First-principles data

Mo<sub>2</sub>O<sub>15</sub>W<sub>3</sub> in Pnma; r²SCAN+U+rVV10; density 6.28 g/cm³; energy above competing phases 5 meV/atom